Q: What does DFT-LDA give for Ga₂Se₂Te [I4₁md]?
A: The theoretical smallest direct gap is 1.732 eV.

Task: estimate the M06-2X result for Sn₂CdPbSe₄ [C2/m].
Answer: theoretical smallest direct gap 3.036 eV